DFT results

[r²SCAN+rVV10] β-Si3N4(0001) surface with 6.0 NH2 and 6.0 NH groups per nm², surface N atom (bonded to Si, and to W of the adsorbate; accepting an H bond from N; 0.1 Å below the adsorbate-free surface's top heavy atom) beside the adsorbed product of the step N-H* + WF6 → N-WF5* + HF, adsorbate coverage of 0.67 per nm² (remark: the product may have lower forms): bond distance R(N–Si) = 1.70 Å, surface–adsorbate N–W bond length = 1.79 Å, H···A hydrogen-bond length (accepted from N) = 1.79 Å
[HSE06 at r²SCAN's lattice] bixbyite indium oxide, N_O-Si_In pair, C1 geometry, q = 0 (remark: the structure may be metastable in r2SCAN): N-Si bond distance at the defect site = 1.727 Å, average Si–O bond length over 3 bonds to the defect Si = 1.709 Å